First-principles data

r²SCAN ΔSCF on r²SCAN+rVV10 geometries run on bare m-HfO2(001) surface, Cl atom (bonded to Zr) of intact adsorbed ZrCl4, adsorption density 0.95 nm⁻² (remark: not checked against measurements; the surface is metastable, as it has a lower form; partly dissociated, with a bond stretched by over 18%; a bond of the surface opens) finished: Cl 2p3/2 binding energy minus that of Cl bonded to Zr in gaseous ZrCl4 = -2.30 eV, ΔBE_initial(Cl 2p3/2) vs. Cl bonded to Zr in ZrCl4(g) = -1.24 eV, Cl 2p3/2 core-level shift minus its initial-state part, relative to Cl bonded to Zr in gas-phase ZrCl4 = -1.06 eV